First-principles data

Q: What does HISS give for rhombohedral Co<sub>2</sub>Ni<sub>2</sub>RuSi<sub>10</sub> in R3m?
A: The near-Fermi-level density of states (DOS, window half-width ≈ 0.4 eV) is 0.199 states/eV per atom.

Q: What does SevenNet-l3i5 (machine-learned potential) give for tetragonal NbP (niobium monophosphide) in I4<sub>1</sub>md?
A: The volume per atom is 16.1 A^3/atom.

Q: What does GGA-PBEsol give for Fe7Ni3 in C2/m (+2% uniaxial strain along [001], other dimensions held)?
A: The average nearest-neighbor distance is 2.458 Å, the minimum distance from Ni to its nearest neighbors is 2.458 Å and the distance from nickel to the furthest atom in its first coordination sphere is 2.561 Å.

Task: estimate the rev-vdW-DF2 result for WO2 in I41/amd (remark: doubtful).
Answer: near-Fermi-level density of states (DOS, window half-width ≈ 0.2 eV) 0.288 states/eV per atom and relative energy E<sub>rel</sub> (reference: R3m structure) 133.3 meV/atom

Task: estimate the rVV10 result for monoclinic C<sub>28</sub>H<sub>14</sub>O<sub>6</sub> in P2<sub>1</sub>/c.
Answer: a-axis length 7.175 Å, b-axis lattice constant 7.614 Å, unit cell dimension c 17.45 Å, mass per unit volume 1.588 g/cm³, average nearest-neighbor distance 1.189 Å and conventional unit cell angle β 101.7 °

Task: estimate the SCAN result for VPdAu in Pmmm (-1% uniaxial strain along [001]).
Answer: calculated E<sub>gap</sub> 0.00 eV

Task: estimate the HSE06+D3 result for rhombohedral AsN<sub>9</sub> in R-3.
Answer: mass per unit volume 2.127 g/cm³, average nearest-neighbor distance 1.237 Å, a-axis length 7.419 Å, unit cell dimension c 19.75 Å and average nearest-neighbor distance at the 3-coordinate As site 1.909 Å

Task: estimate the HSE result for rhombohedral CdH<sub>12</sub>O<sub>9</sub>Te in R3 (pressurized to 3 GPa).
Answer: a-axis length 9.098 Å, unit cell dimension c 8.644 Å, mass per unit volume 3.184 g/cm³, average nearest-neighbor distance 1.161 Å, minimum distance from Cd to its nearest neighbors 2.270 Å and distance from cadmium to the furthest atom in its first coordination sphere 2.302 Å